DFT results

HSE gives As on Si's site next to Mg on Si's site in alpha-quartz SiO2 (space group P3221) (charge 0, spin 1/2, about C1 symmetry, nucleus: O with 1 Si at 1.61 Å and 1 Mg at 1.90 Å, with the most spin) (remark: HSE06, which gave the structure, may spread the hole too far) an oxygen-17 hyperfine interaction tensor eigenvalue closest to zero of 53.8 MHz, a ¹⁷O A-tensor eigenvalue of intermediate magnitude of 55.3 MHz, an oxygen-17 hyperfine interaction tensor eigenvalue farthest from zero of -212 MHz and an A_iso^core(¹⁷O) of 74.5 MHz.
HSE predicts that a vacant oxygen site (Va_O) in m-HfO2 (charge +1, spin 1/2, on the O site with 3 Hf at a mean 2.08 Å, about C1 symmetry, nucleus: O with 4 Hf at 2.11 to 2.29 Å, 6.03 Å from the atom with the most spin) has an oxygen-17 hyperfine interaction tensor eigenvalue closest to zero of -12.2 MHz, a ¹⁷O A-tensor eigenvalue of intermediate magnitude of -12.3 MHz, an oxygen-17 hyperfine interaction tensor eigenvalue farthest from zero of -16.7 MHz and an A_iso^core(¹⁷O) of 0.93 MHz.
HSE gives interstitial oxygen (O_i) in corundum (Al2O3) (charge +1, spin 1/2, about C1 symmetry, nucleus: O with 4 Al at 1.87 to 2.03 Å, 3.47 Å from the atom with the most spin) an oxygen-17 hyperfine interaction tensor eigenvalue closest to zero of -2.55 MHz, a ¹⁷O A-tensor eigenvalue of intermediate magnitude of -2.58 MHz, an oxygen-17 hyperfine interaction tensor eigenvalue farthest from zero of -13.6 MHz and an A_iso^core(¹⁷O) of 2.81 MHz.